Relaxed structures from a DFT study of Re on B's site in Al7BN8 (Cm)

They can include metastable forms and reference structures, such as a clean host or a free molecule. Learned potentials proposed many of the starting structures, and made any amorphous part.

A periodic cell (Al42B5N48Re, charge +1, net moment 1 μB), relaxed in DD-RSH-CAM with forces of up to 0.30 eV/Å left:
96
Lattice="9.7657 0 0.0055 4.8829 -9.1373 0.0027 -0.0177 0 -10.5579" pbc="T T T"
Al 4.993 -6.079 -10.545
N 12.893 -6.089 -10.537
Al 9.881 -3.055 -10.538
N 8.013 -3.046 -10.54
N 3.113 -0.003 -10.512
Al 5.004 0 -10.545
Al 7.339 -7.579 -9.761
N 10.399 -7.584 -9.679
Al 12.267 -7.59 -9.683
Al 2.467 -1.559 -9.726
N 5.516 -1.55 -9.679
Al 7.382 -1.549 -9.679
N 5.475 -7.628 -9.635
Al 2.477 -4.619 -9.649
N 10.362 -4.596 -9.625
N 5.48 -4.541 -9.628
Al 7.36 -4.516 -9.649
N 10.363 -1.504 -9.63
N 8.021 -7.436 -7.971
Al 4.884 -7.595 -7.865
Al 9.95 -7.523 -7.913
Al 4.937 -4.596 -7.857
Al 9.823 -4.535 -7.855
N 3.145 -1.694 -7.945
Al 5.044 -1.61 -7.913
Al 9.778 -1.535 -7.862
N 12.728 -7.501 -7.804
N 3.025 -4.76 -7.795
N 7.911 -4.374 -7.794
N 7.85 -1.634 -7.803
Re 7.667 -9.084 -7.059
N 5.565 -9.13 -7.01
N 10.238 -9.135 -6.992
N 5.529 -6.104 -6.998
N 10.598 -6.053 -6.992
B 12.215 -6.079 -6.991
Al 7.353 -5.958 -6.971
Al 2.473 -3.161 -6.976
N 5.717 -3.081 -6.996
B 7.33 -3.055 -6.995
N 10.411 -3.029 -6.992
Al 7.322 -0.001 -6.975
N 12.747 -6.095 -5.398
N 7.864 -3.051 -5.403
Al 4.873 -6.099 -5.275
N 7.999 -6.106 -5.258
N 3.117 -3.045 -5.255
Al 9.754 -3.048 -5.272
Al 4.956 -9.136 -5.239
Al 9.888 -6.087 -5.245
Al 5.005 -3.057 -5.248
Al 4.939 -0.004 -5.157
N 7.952 -0.005 -5.25
N 3.054 -0.022 -5.087
Al 2.495 -4.551 -4.362
N 5.497 -4.605 -4.363
Al 7.377 -4.595 -4.359
N 10.379 -4.542 -4.358
N 5.481 -7.595 -4.346
N 10.401 -7.61 -4.334
Al 12.27 -7.634 -4.345
Al 7.353 -7.543 -4.266
Al 2.461 -1.618 -4.265
N 5.522 -1.534 -4.336
Al 7.389 -1.513 -4.345
N 10.355 -1.548 -4.346
Al 4.954 -7.629 -2.562
Al 9.852 -7.591 -2.559
Al 4.964 -4.563 -2.584
Al 9.848 -4.576 -2.58
Al 4.97 -1.553 -2.564
Al 9.836 -1.513 -2.56
N 12.809 -7.749 -2.507
N 7.93 -7.466 -2.47
N 7.929 -4.69 -2.529
N 3.046 -4.452 -2.529
N 3.046 -1.687 -2.471
N 7.928 -1.393 -2.507
N 5.713 -6.089 -1.734
B 7.351 -6.067 -1.715
N 10.439 -6.079 -1.714
Al 12.274 -6.092 -1.702
B 2.469 -3.067 -1.714
N 5.556 -3.062 -1.715
Al 7.39 -3.049 -1.703
N 10.596 -3.049 -1.73
N 0.677 -0.002 -1.712
Al 2.512 -0.009 -1.701
N 5.707 -0.002 -1.741
B 7.346 -0.003 -1.725
N 7.869 -6.048 -0.162
N 2.987 -3.087 -0.153
N 7.882 -0.003 -0.139
Al 9.771 -6.078 -0.012
Al 4.888 -3.057 -0.012
Al 0.007 0 -0.002

A periodic cell (Al42B5N48Re, charge -1, atomic moments summing to 0.8 μB), relaxed in r2SCAN:
96
Lattice="9.7657 0 0.0055 4.8829 -9.1373 0.0027 -0.0177 0 -10.5579" pbc="T T T"
Al -0.001 -0.002 -10.557
N 8.003 -9.136 -10.537
Al 4.991 -6.075 -10.54
N 12.89 -6.085 -10.536
Al 9.878 -3.056 -10.531
N 8.009 -3.049 -10.538
Al 5.002 0 -10.539
Al 7.343 -7.587 -9.728
N 10.421 -7.591 -9.687
Al 12.276 -7.59 -9.664
Al 2.473 -1.536 -9.695
N 5.53 -1.544 -9.679
Al 7.388 -1.547 -9.661
N 5.467 -7.625 -9.646
Al 2.476 -4.61 -9.635
N 10.357 -4.602 -9.624
N 5.477 -4.534 -9.626
Al 7.362 -4.529 -9.638
N 10.358 -1.507 -9.634
N 8.059 -7.256 -8.075
N 3.171 -1.836 -8.024
Al 4.922 -7.604 -7.855
Al 9.887 -7.533 -7.919
Al 4.925 -4.574 -7.851
Al 4.994 -1.583 -7.906
N 12.757 -7.498 -7.804
N 3.019 -4.776 -7.788
Al 9.814 -4.55 -7.847
N 7.907 -4.345 -7.789
N 7.876 -1.627 -7.802
Al 9.812 -1.518 -7.843
Re 7.785 -9.074 -7.055
N 5.539 -9.122 -7.004
N 10.304 -9.124 -7.002
Al 12.214 -9.13 -6.972
N 5.523 -6.083 -6.996
N 10.605 -6.066 -6.997
B 12.216 -6.096 -7.007
Al 7.355 -5.96 -6.996
Al 2.48 -3.149 -6.977
N 5.722 -3.06 -7
B 7.334 -3.032 -7.009
N 10.41 -3.043 -6.988
N 12.753 -6.105 -5.387
N 7.871 -3.044 -5.391
Al 4.875 -6.096 -5.277
N 7.994 -6.101 -5.26
Al 9.882 -6.105 -5.26
Al 5.001 -3.044 -5.259
Al 9.758 -3.049 -5.272
Al 0.102 -0.004 -5.251
N 3.119 -3.062 -5.244
Al 4.877 -0.01 -5.192
N 7.972 -0.003 -5.242
N 3.05 -0.024 -4.912
Al 2.492 -4.566 -4.367
N 5.497 -4.595 -4.364
Al 7.376 -4.588 -4.371
N 10.376 -4.553 -4.361
Al 7.386 -1.505 -4.354
N 5.468 -7.585 -4.339
N 10.4 -7.619 -4.34
Al 12.264 -7.642 -4.35
Al 7.346 -7.548 -4.268
Al 2.463 -1.617 -4.269
N 10.349 -1.561 -4.334
N 5.524 -1.531 -4.342
Al 4.946 -7.625 -2.564
Al 9.838 -7.595 -2.573
Al 4.954 -4.564 -2.588
Al 9.837 -4.578 -2.584
Al 4.952 -1.55 -2.576
Al 9.83 -1.518 -2.559
N 12.802 -7.75 -2.504
N 7.921 -7.443 -2.464
N 7.923 -4.674 -2.542
N 3.042 -4.472 -2.536
N 3.034 -1.714 -2.458
N 7.921 -1.395 -2.507
N 5.697 -6.084 -1.737
B 7.352 -6.075 -1.709
N 10.428 -6.082 -1.714
Al 12.265 -6.096 -1.699
B 2.469 -3.063 -1.699
N 5.546 -3.059 -1.715
N 10.581 -3.056 -1.728
Al 7.384 -3.047 -1.702
N 0.672 -0.002 -1.719
Al 2.513 -0.009 -1.718
N 5.698 -0.003 -1.745
B 7.342 -0.004 -1.72
N 7.859 -6.045 -0.179
N 2.977 -3.088 -0.157
N 7.892 -0.003 -0.134
Al 9.76 -6.093 -0.001
Al 4.878 -3.042 -0.001
